Calculations on tetragonal Na14LaTcSi4O20 (I-4) with an optimally tuned hybrid (PBE-based, with a spin-orbit correction) yield a computed energy difference ΔEg between the smallest direct and fundamental band gaps using the optimally tuned (OT) hybrid of 0.00 eV.
Calculations on K9SrMo5TcO24 (P1) with an optimally tuned hybrid (PBE-based, with a spin-orbit correction) yield a computed energy difference ΔEg between the smallest direct and fundamental band gaps using the optimally tuned (OT) hybrid of 0.00 eV.